- the aqueous cleavage of the Si-N bond of Si(NH2)2-NH in the ring Si(NH2)2NH(SiH2NH)3 (a cluster model of silicon nitride) by water (helped by H3PO4), 3 further explicit waters, etchant at 1 mol/L, associative path: ωB97M-V/SMD//B3LYP-D4 (remark: this method missed its lab check) electronic energy of the sixth intermediate relative to the separated reactants (adduct) -123.7 kJ/mol, electronic energy of the seventh transition state relative to the separated reactants (H transfer) -96.8 kJ/mol, electronic energy of the seventh intermediate relative to the separated reactants (adduct) -116.5 kJ/mol, electronic energy of the eighth transition state relative to the separated reactants (Si-N breaks) -90.9 kJ/mol, relative electronic energy of the product complex (separated reactants set to zero) -170.8 kJ/mol